Simulation summary

formula & space group & case & functional & remark & result & measured \\
\hline
ordered YIn$_{0.2}$Al$_{0.8}$ & P4/mmm & (110) facet, d$_{slab}$ = 10.1 Å & r2SCAN & - & N(E) within ~0.2 eV of E$_F$ 0.523 states/eV per atom & - \\
Ti$_2$FeLiO$_6$ & R3 & - & PBEsol & not the ground state & m$_h$* (harmonic average over directions) 2.323 m_0; Hill-averaged shear modulus G$_H$ 72.03 GPa; Young's modulus E in the Hill approximation 187.3 GPa; C11 290.4 GPa; C12 129.3 GPa; C13 82.84 GPa & - \\
PdTa$_4$ & Fmmm & - & HISS & - & N(E) within ~0.2 eV of E$_F$ 0.715 states/eV per atom & - \\
SnCd$_2$Se$_4$ & Fmm2 & - & HSE06 & - & a 8.692 Å; b 8.694 Å; c 11.26 Å; density 5.146 g/cm³; mean nearest-neighbour distance 2.575 Å; average distance between Se and its 3 nearest neighbours 2.625 Å & - \\
ordered AgGe$_{0.5}$Si$_{0.5}$S$_2$ & Pmn2$_1$ & (010) facet, d$_{slab}$ = 12.8 Å & PBEsol & - & electron affinity (EA) 3.94 eV & - \\
Mg6IrBi2 & P31m & neutral Bi-on-Mg antisite (9-fold site), 27-atom cell, from the pure elements & r2SCAN & doubtful: it includes the strain energy of another functional's geometry & defect formation enthalpy ΔH$_f$ 0.79 eV & - \\
Pt$_2$SnHfS$_8$ & P1 & neutral point defect Cu$_{i}$, 24-atom cell, chemical potentials of the pure elements & LDA & doubtful: it includes the strain energy of another functional's geometry & defect formation enthalpy ΔH$_f$ 0.33 eV & - \\
In$_2$ZnGeO$_6$ & C2/m & neutral point defect Ge$_{In}$, 40-atom cell, chemical potentials of the pure elements & OFR2 & doubtful: it includes the strain energy of another functional's geometry & defect formation enthalpy ΔH$_f$ 1.56 eV & - \\
anti-Ruddlesden-Popper Sr4Sb2O & I4/mmm & - & MS-PBEl & - & CBM effective mass 0.24 m_0 & - \\
UPS & P4/nmm & (100) facet, d$_{slab}$ = 5.6 Å & PBEsol+SOC & - & magnetization M 0.57 μB per atom & - \\
NiY$_2$Ge$_6$ & Pm & point defect La$_{Y}$ (10-fold site), 1 out of 8 & r2SCAN & - & N(E) within ~0.4 eV of E$_F$ 0.263 states/eV per atom & - \\
Ga-III & - & (100) facet, d$_{slab}$ = 11.2 Å & HSE12s & - & work function Φ 4.14 eV & Ga (phase not stated): work function 4.2 eV (polycrystal or average over low-index faces) \\
SnTi$_4$Te$_8$ & F$\bar{4}$3m & (001) facet, d$_{slab}$ = 5.6 Å & r2SCAN & doubtful & work function Φ 5.02 eV & - \\
NiMnNa$_2$O$_4$ & P2/m & - & TM & - & maximum atom-resolved spin moment 2.754 μB & - \\
SnAgPd$_4$ & C2/m & (100) facet, d$_{slab}$ = 16.8 Å & MS-PBEl & - & work function Φ 4.29 eV & - \\
ordered In$_{0.375}$Ga$_{0.625}$Te$_{0.5}$Se$_{0.5}$ & Pm & neutral point defect Se$_{Te}$ (site 4 of 4), 32-atom cell, chemical potentials of the pure elements & r2SCAN+D3(BJ) & - & defect formation enthalpy ΔH$_f$ -0.45 eV & - \\